{"formula": "Sr2CaSnTe4", "sg": "P2/m", "xc": "PET-MAD-S 1.6 (machine-learned potential)", "enthalpy of formation [eV per atom]": -1.55}